{"formula": "wurtzite AlN", "sg": "No. 186", "case": "B–Zr defect pair (BAl–ZrAl)", "xc": "r2SCAN meta-GGA", "remark": "some electrons of B_Al–Zr_Al(-2) may be the host's own", "ε(-/2-) − Ev [eV]": 4.94}
{"formula": "ZrSiO4", "sg": "I41/amd", "case": "Si on Zr's site", "xc": "r²SCAN with HSE06 band edges", "ε(+/0) − Ev [eV]": 1.10, "Ec − ε(+/0) [eV]": 5.35, "ε(0/-) − Ev [eV]": 5.05, "Ec − ε(0/-) [eV]": 1.40, "ε(-/2-) − Ev [eV]": 5.44, "Ec − ε(-/2-) [eV]": 1.01}
{"formula": "YAG (Al5Y3O12)", "case": "substitutional Mg impurity at the Al site (MgAl), site 16a: 0 0 0", "xc": "r²SCAN with HSE06 band edges", "ε(0/-) − Ev [eV]": 1.17, "Ec − ε(0/-) [eV]": 5.09}
{"formula": "Sn2ZnO5", "sg": "No. 63", "case": "Zn self-interstitial (Zn_i)", "xc": "r²SCAN with HSE06 band edges", "remark": "further charges may be stable", "ε(2+/+) − Ev [eV]": 2.65, "Ec − ε(2+/+) [eV]": 0.09, "ε(+/0) − Ev [eV]": 2.72, "Ec − ε(+/0) [eV]": 0.02}
{"formula": "delafossite CuYO2", "sg": "No. 166", "case": "substitutional Zr impurity at the Y site (ZrY)", "xc": "HSE06 hybrid DFT", "ε(+/-) − Ev [eV]": 3.05, "Ec − ε(+/-) [eV]": 0.87}
{"formula": "ordered ZnSe0.75S0.25", "sg": "No. 215", "case": "substitutional Ho impurity at the Zn site (HoZn)", "xc": "r²SCAN with HSE06 band edges", "remark": "4f levels left out", "ε(+/0) − Ev [eV]": 2.56, "Ec − ε(+/0) [eV]": 0.02}
{"formula": "monoclinic HfO2", "sg": "No. 14", "case": "Al–In defect pair (AlHf–InHf)", "xc": "r2SCAN meta-GGA", "remark": "the host may rearrange around Al_Hf–In_Hf(+1); a lower state of Al_Hf–In_Hf(+1) may be missing; the host may rearrange around Al_Hf–In_Hf(0)", "ε(+/0) − Ev [eV]": -0.42}
{"formula": "A-type Y2O3", "sg": "P-3m1", "case": "C on O's site, site 1a at 0 0 0", "xc": "HSE06 hybrid DFT", "remark": "further charges may be stable", "ε(4+/3+) − Ev [eV]": 2.58, "Ec − ε(4+/3+) [eV]": 3.16, "ε(3+/2+) − Ev [eV]": 2.64, "Ec − ε(3+/2+) [eV]": 3.11, "ε(2+/+) − Ev [eV]": 2.70, "Ec − ε(2+/+) [eV]": 3.04}
{"formula": "CdCu2GeTe2Se2", "sg": "No. 42", "case": "H interstitial (H_i)", "xc": "r²SCAN+rVV10 with HSE06 band edges", "ε(+/0) − Ev [eV]": 0.59, "Ec − ε(+/0) [eV]": 0.02}
{"formula": "beta-Mg2P2O7", "sg": "No. 12", "case": "O vacancy (VO), 2c site (0, 0, 0.5)", "xc": "DD-RSH-CAM", "remark": "further charges may be stable", "ε(2+/0) − Ev [eV]": 4.87, "Ec − ε(2+/0) [eV]": 5.25}
{"formula": "ordered MgGe0.5Si0.5N2", "sg": "No. 31", "case": "substitutional Mn impurity at the Mg site (MnMg)", "xc": "r²SCAN with HSE06 band edges", "ε(2+/+) − Ev [eV]": 0.64, "Ec − ε(2+/+) [eV]": 3.33, "ε(+/0) − Ev [eV]": 1.34, "Ec − ε(+/0) [eV]": 2.63}
{"formula": "sodalite-type Mg4P6N12S", "case": "N self-interstitial (N_i)", "xc": "HSE06 hybrid DFT", "ε(+/0) − Ev [eV]": 1.73, "Ec − ε(+/0) [eV]": 4.62, "ε(0/-) − Ev [eV]": 3.49, "Ec − ε(0/-) [eV]": 2.86, "ε(-/3-) − Ev [eV]": 5.25, "Ec − ε(-/3-) [eV]": 1.11}